Calculated properties

When SiH2 insertion into FH2Si-OH is calculated with ωB97M-V (PySCF), the BE of the complex is 58.85 kJ mol⁻¹.
We ran r²SCAN on the arsenic impurity occupying silicon site 1 in plane 2, surrounded by 4 Si, at an amorphous Ni0.50Si0.50 contact on silicon (sample 3) and found that its V_doped − V_undoped is 2.15 Å^3, its residual energy after dopant removal is 0.00084 eV and its unrecovered volume change after removing the dopant (magnitude) is 0.14 Å^3.
We ran BEEF-vdW (VASP, free layers: 2, k points: 12, layers: 4) on oxygen adsorbed on a single atomic layer of tantalum on niobium (110) and found that its Ead of O at 1/4 ML coverage is -4.82 eV, its adsorption energy of oxygen on increasing the coverage from 1/4 to 1/2 ML is -4.57 eV and its O adsorption energy (θ = 1/2 → 1 ML) is -3.80 eV.
We ran r2SCAN (our DFT code, on a learned potential's structure, grain ang: 16, mesh ang: 45, relaxed ang: 11) on the Σ13(510) boundary of Mo with C segregated to the compact substitutional site and found that its segregation energy per defect is -1.42 eV and its grain boundary formation energy is 1.05 J m⁻².
When phosphorus incorporated on the silicon site surrounded by 1 Ti, 2 Ge and 2 Si (plane 2, site 3) in sample 2 of Si0.5Ge0.5 contacted with amorphous Ti0.62(Si,Ge)0.38 is calculated with HSE06 + spin-orbit coupling, the dopant segregation energy referenced to the bulk is -0.75 eV and the ΔSBH for electrons is -0.199 eV.
We ran LDA (CP2K, on a learned potential's structure) on the Ru (31-40) grain boundary and found that its grain boundary specific resistivity is 0.715 fΩ m².
When substitutional Se on Si site 8 of plane 5, with 4 Si nearest neighbors, in wide sample 1 of an amorphous Ti0.50Si0.50 contact to Si is calculated with r2SCAN (our DFT code, on VASP's structure), the dopant segregation energy referenced to the bulk is -0.22 eV and the ΔSBH for electrons is -0.309 eV.
When B hopping along Si¹⁺-Si¹⁺-O at a Si(110)/SiO2 interface, model A (entry 30: Si-Si 2.36 Å, Si-O-Si 143°) at -1.2% strain is calculated with HSE06 (CP2K, on relaxed structures, arrangements: 3, mesh: 1, test path: True), the migration barrier is 1.03 eV.
We ran r²SCAN on the N-doped Co Σ17(223) grain boundary (interstitial site 1) and found that its segregation energy per defect is -0.6 eV, its grain boundary formation energy is 0.72 J m⁻², its grain boundary excess volume is 0.211 Å and its grain boundary specific resistivity is 0.928 fΩ m².
When a Σ5(210) grain boundary in Mo with its roomy atom taken out and its tight atom taken out is calculated with LDA (VASP, on a learned potential's structure, grain ang: 16, mesh ang: 16, relaxed ang: 12), the segregation energy per defect is -2.17 eV and the grain boundary formation energy is 3.162 J m⁻².
We ran CCSD(T) at the basis limit on the insertion of Ga(OH) into H3Si-F and found that its BE of the complex is 14.53 kJ mol⁻¹, its activation barrier for insertion is 122.54 kJ mol⁻¹ and its net energy change from reactants to products is 18.69 kJ mol⁻¹.
When a substitutional selenium impurity at the a-Ti0.33(Si,Ge)0.67-on-Si0.5Ge0.5 contact (sample 4, atomic plane 3, Si site 2, first shell of 1 Ge and 3 Si) is calculated with HSE06 + spin-orbit coupling, the dopant segregation energy referenced to the bulk is -1.04 eV and the ΔSBH for electrons is -0.210 eV.
When Ga migration along Si⁴⁺-O-Si⁴⁺ in amorphous SiO2 containing an oxygen vacancy (across site 47, Si-O-Si angle 167°) is calculated with HSE, the defect formation energy E_form, taking the atom in crystalline silicon as the reference is 2.67 eV, the ΔE of the hop is -0.140 eV and the migration barrier is 0.0200 eV.
We ran r2SCAN (VASP, free layers: 2, k points: 12, layers: 4) on O/Rh/Rh/Ru(0001) and found that its Ead of O at 1/4 ML coverage is -2.29 eV, its adsorption energy of oxygen on increasing the coverage from 1/4 to 1/2 ML is -1.50 eV and its O adsorption energy (θ = 1/2 → 1 ML) is -0.8 eV.
We ran r2SCAN (VASP) on oxygen on a monolayer of Mo on W(110), after 3 L of O2 at 350 K and found that its differential adsorption energy of atomic oxygen at the coverage reached is -4.48 eV and its average O adsorption energy is -4.41 eV.
We ran HSE on H hopping along Si⁰-Si²⁺-O at a thick Si(001)/SiO2 interface, model H (entry 20: Si-Si 2.41 Å, Si-O-Si 140°) with charge +1 and found that its formation energy relative to the equally charged host, with the atom's chemical potential taken in crystalline Si is -1.55 eV.
When oxygen on +3%-strained Ti_ML/Re(0001) is calculated with r2SCAN (our DFT code, free layers: 3, k points: 12, layers: 6, spin orbit: False), the Ead of O at 1/4 ML coverage is -6.83 eV.
When oxygen on Ti(0001), after 100 L of O2 at 250 K is calculated with kinetic Monte Carlo on the mean of r2SCAN and BEEF-vdW (remark: a bulk oxide is more stable), the Θ(O) is 1 ML.
We ran r²SCAN on substitutional B on Si site 4, coordinated by 3 Ti, 1 Ge and 2 Si, in the amorphous layer at the Ti0.50(Si,Ge)0.50/Si0.5Ge0.5 interface (wide sample 9) and found that its V_doped − V_undoped is -6.55 Å^3, its residual energy after dopant removal is 0.0012 eV and its unrecovered volume change after removing the dopant (magnitude) is 0.18 Å^3.
When the boron impurity occupying silicon site 1 in plane 2, surrounded by 4 Si, at an amorphous Y0.33Si0.67 contact on silicon (sample 4) is calculated with r²SCAN, the V_doped − V_undoped is -11.7 Å^3, the residual energy after dopant removal is -0.00011 eV and the unrecovered volume change after removing the dopant (magnitude) is 0.013 Å^3.
We ran r2SCAN (VASP, on a learned potential's structure, cutoff ev: 450, mesh ang: 32) on a Σ3 (110) twist grain boundary in Cu with O substituted at the loose site and S at the tight site and found that its segregation energy per defect is -0.57 eV.
When Si(NH2)(SiH3) insertion into H3Si-SH is calculated with HSE06 (Psi4), the activation barrier for insertion is 7.09 kJ mol⁻¹.
We ran CCSD(T) (PySCF, basis: cc-pV(T+d)Z) on AlCl insertion into Cl2HSi-OH and found that its net energy change from reactants to products is -80.31 kJ mol⁻¹.
When a Σ5(100) twist grain boundary in Cu with substitutional O at the compressed site is calculated with LDA (CP2K, on a learned potential's structure), the grain boundary specific resistivity is 0.478 fΩ m².
When aluminum incorporated in the film on the Si site surrounded by 6 Ti and 4 Si atoms (site 20) in wide sample 3 of silicon contacted with amorphous Ti0.50Si0.50 is calculated with r²SCAN, the V_doped − V_undoped is 2.71 Å^3, the residual energy after dopant removal is 0.0018 eV and the unrecovered volume change after removing the dopant (magnitude) is 0.24 Å^3.
When the second variant of the (21-30) grain boundary in ruthenium with sulfur occupying interstice 1 and oxygen occupying interstice 3 is calculated with r2SCAN (our DFT code, on a learned potential's structure), the grain boundary specific resistivity is 1.335 fΩ m².
When O hopping along Si²⁺-Si³⁺-O at a Si(001)/SiO2 interface, model B (entry 16: Si-Si 2.32 Å, Si-O-Si 138°) is calculated with HSE, the defect formation energy E_form, taking the atom in crystalline silicon as the reference is -1.94 eV.
When a-Ti0.62Si0.38/Si contact sample #1 with Si-site As in the film (site #9, neighbors 7 × Ti, 1 × Si) is calculated with a tunnelling model on HSE06 + spin-orbit coupling, the log10(ρc [Ω·cm²]) is -9.11.
We ran r2SCAN (VASP, free layers: 2, k points: 18, layers: 4) on oxygen on a monolayer of Pt on Pt on Pd(111) and found that its Ead of O at 1/4 ML coverage is -1.13 eV.
We ran RPA (VASP) on oxygen adsorbed on Fe(110) strained by +3% and found that its Ead of O at 1/4 ML coverage is -3.00 eV.
When the gallium impurity occupying silicon site 1 in plane 2, surrounded by 4 Si, at an amorphous Ti0.50Si0.50 contact on silicon (sample 23) is calculated with r²SCAN, the V_doped − V_undoped is -0.157 Å^3, the residual energy after dopant removal is 0.00012 eV and the unrecovered volume change after removing the dopant (magnitude) is 0.032 Å^3.
We ran HSE06 (VASP, on relaxed structures, arrangements: 3) on the Al atom diffusing along Si(0)–Si(II)–O at the model B (001) Si–SiO2 interface (entry 34, 2.34 Å Si–Si bond, 145° Si–O–Si angle) and found that its defect formation energy E_form, taking the atom in crystalline silicon as the reference is 2.04 eV.